At the detailed balance with unit sticking on rev-vdW-DF2 level, SiCl₃I on the Si-terminated IrSi(011) surface (axes b < a < c) (remark: this method missed its lab check on binding energies) shows a log10 of the desorption rate constant in s⁻¹ (200 °C) of 10.5, a log10 of the desorption rate constant in s⁻¹ (300 °C) of 11.5 and a log10 of the desorption rate constant in s⁻¹ (400 °C) of 12.1.
According to r²SCAN+rVV10, HfO₂ in the tetragonal P42/nmc structure with Dy replacing 12.5% of the cations, charge-balanced by vacancies on 3.12% of the O sites (0 GPa, Hf₂₈Dy₄O₆₂ quasirandom supercell, single configuration) (remark: this method missed its lab check; the tetragonal cell is distorted, and is tetragonal only on average) has an energy relative to the polar Pca21 phase of -11.0 meV per formula unit.